DFT results

Within r2SCAN, orthorhombic Lu<sub>7</sub>YO<sub>12</sub> [#24] (remark: signs depend on the cell's orientation) is found to have a frequency-doubling coefficient d<sub>14</sub> of 0.14 pm/V. Within r2SCAN, MgS [R3m] (remark: signs depend on the cell's orientation) is found to have a frequency-doubling coefficient d<sub>31</sub> of -0.63 pm/V, a frequency-doubling coefficient d<sub>22</sub> of 0.25 pm/V and a frequency-doubling coefficient d<sub>33</sub> of -0.05 pm/V. Within r2SCAN, tetragonal Zn<sub>4</sub>O<sub>3</sub>S [#121] (remark: signs depend on the cell's orientation) is found to have a frequency-doubling coefficient d<sub>14</sub> of 14.8 pm/V. YInO3 [P63cm] was studied in r2SCAN (remark: signs depend on the cell's orientation), where its frequency-doubling coefficient d<sub>31</sub> equals -0.77 pm/V and its frequency-doubling coefficient d<sub>33</sub> equals 0.39 pm/V. tetragonal MgBeSi<sub>2</sub>As<sub>4</sub> [#82] was studied in r2SCAN (remark: signs depend on the cell's orientation), where its frequency-doubling coefficient d<sub>14</sub> equals -48.0 pm/V and its frequency-doubling coefficient d<sub>31</sub> equals 9.79 pm/V. Within r2SCAN, Hf3ZrO8 [P1] (remark: signs depend on the cell's orientation) is found to have a frequency-doubling coefficient d<sub>33</sub> of 0.15 pm/V, a frequency-doubling coefficient d<sub>12</sub> of 0.10 pm/V, a frequency-doubling coefficient d<sub>32</sub> of 0.06 pm/V and a frequency-doubling coefficient d<sub>13</sub> of 0.06 pm/V. Within r2SCAN, monoclinic BaLa<sub>2</sub>Ge<sub>2</sub>S<sub>8</sub> [#9] (remark: signs depend on the cell's orientation) is found to have a frequency-doubling coefficient d<sub>11</sub> of -7.80 pm/V, a frequency-doubling coefficient d<sub>12</sub> of -2.38 pm/V, a frequency-doubling coefficient d<sub>31</sub> of 2.06 pm/V, a frequency-doubling coefficient d<sub>33</sub> of 1.57 pm/V, a frequency-doubling coefficient d<sub>32</sub> of -0.90 pm/V and a frequency-doubling coefficient d<sub>13</sub> of -0.50 pm/V. Within r2SCAN, tetragonal Ag<sub>5</sub>BiF<sub>8</sub> [#82] (remark: signs depend on the cell's orientation) is found to have a frequency-doubling coefficient d<sub>31</sub> of -1.13 pm/V and a frequency-doubling coefficient d<sub>14</sub> of 0.20 pm/V. tetragonal MgInGaSe<sub>4</sub> [#82] was studied in r2SCAN (remark: signs depend on the cell's orientation), where its frequency-doubling coefficient d<sub>14</sub> equals 27.8 pm/V and its frequency-doubling coefficient d<sub>31</sub> equals -8.33 pm/V. Within r2SCAN, tetragonal PbZrO<sub>4</sub> [#109] (remark: signs depend on the cell's orientation) is found to have a frequency-doubling coefficient d<sub>33</sub> of -2.43 pm/V and a frequency-doubling coefficient d<sub>31</sub> of -0.92 pm/V. tetragonal BaSi<sub>2</sub>P<sub>2</sub> [#105] was studied in r2SCAN (remark: signs depend on the cell's orientation), where its frequency-doubling coefficient d<sub>33</sub> equals 58.0 pm/V and its frequency-doubling coefficient d<sub>31</sub> equals 10.9 pm/V. orthorhombic LaP<sub>3</sub>O<sub>9</sub> (lanthanum metaphosphate) [#20] was studied in r2SCAN (remark: signs depend on the cell's orientation), where its frequency-doubling coefficient d<sub>14</sub> equals -0.45 pm/V. Within r2SCAN, monoclinic CaTiGe<sub>2</sub>O<sub>7</sub> [#5] (remark: signs depend on the cell's orientation) is found to have a frequency-doubling coefficient d<sub>14</sub> of -2.78 pm/V, a frequency-doubling coefficient d<sub>23</sub> of 2.60 pm/V, a frequency-doubling coefficient d<sub>22</sub> of -0.40 pm/V and a frequency-doubling coefficient d<sub>16</sub> of -0.08 pm/V. Within r2SCAN, BaAu2SnSeS3 [P1] (remark: signs depend on the cell's orientation) is found to have a frequency-doubling coefficient d<sub>22</sub> of -20.4 pm/V, a frequency-doubling coefficient d<sub>33</sub> of -9.54 pm/V, a frequency-doubling coefficient d<sub>11</sub> of -8.39 pm/V, a frequency-doubling coefficient d<sub>12</sub> of 8.09 pm/V, a frequency-doubling coefficient d<sub>13</sub> of 6.98 pm/V and a frequency-doubling coefficient d<sub>23</sub> of 6.32 pm/V. Within r2SCAN, MgHgS2 [P-4m2] (remark: signs depend on the cell's orientation) is found to have a frequency-doubling coefficient d<sub>31</sub> of -18.1 pm/V. BaZrGe3O9 [P-6c2] was studied in r2SCAN (remark: signs depend on the cell's orientation), where its frequency-doubling coefficient d<sub>22</sub> equals -0.03 pm/V.